Simulation summary

Calculations on PdAuSn8 (P2/c) (2 + 2 superlattice) with PET-MAD-S 1.6 (machine-learned potential) yield a shear modulus (Hill average) of 18.75 GPa, a Young's modulus (Hill average) of 50.48 GPa, a Poisson's ratio (Hill average) of 0.346, a longitudinal speed of sound in a polycrystal of 3.085 km/s, a transverse speed of sound in a polycrystal of 1.498 km/s and an elastic Debye temperature of 171.6 K.
With r2SCAN, we obtain for MoWBC2 (Imm2) (periodic 3/3 multilayer) a density of states within about 0.4 eV of the Fermi level of 0.427 states/eV per atom.
With PBEsol, we obtain for ScIr2Ge (I4/mmm) an energy of formation of -0.68 eV/atom.
With HSE06+D3, we obtain for TiPt2S6 (R-3) a volume of 19.5 Å³/atom.
Calculations on InVO4 (I41/a) with MS0 yield an onset of strong absorption (10 per μm) of 3.258 eV, a reflectance at 589 nm of 19.82 %, a refractive index at 589 nm of 2.605, an extinction coefficient at 589 nm of 0.000, a refractive index at 193 nm of 2.458 and an extinction coefficient at 193 nm of 1.750.
Calculations on YTaN2 (P63/mmc) with AM05 yield a theoretical band gap of 0.00 eV.
With SevenNet-0 (machine-learned potential), we obtain for HfFeAg4 (F-43m) a shear modulus (Hill average) of 28.29 GPa, a Young's modulus (Hill average) of 79.35 GPa, an elastic constant C11 of 169.5 GPa, an elastic constant C12 of 118.4 GPa, an elastic constant C44 of 30.30 GPa and a highest zone-centre vibration of the computed cell of 339.6 cm⁻¹.
With PET-OMAD-S (machine-learned potential), we obtain for Ba2MgCu3Sb2P2 (Pmm2) (periodic 1/1 multilayer) an energy of formation of -0.56 eV/atom.
With HSE06, we obtain for YBiIn2O6 (P-6m2) (periodic 2/2 multilayer) a theoretical band gap of 2.24 eV.
Calculations on Ta2MoFe (P4/mmm) with HSE06 (remark: doubtful: it includes the strain energy of another functional's geometry) yield an energy of formation of -0.03 eV/atom.
With HSE06, we obtain for SrNiPtGe (P2/m) (periodic 1/1 multilayer) (remark: doubtful: it includes the strain energy of another functional's geometry) an energy of formation of -0.64 eV/atom.
Calculations on SnGeS2 (P21/c) (periodic 2/2 multilayer) with r²SCAN+rVV10 yield a mean electron mass of 0.34 m_e.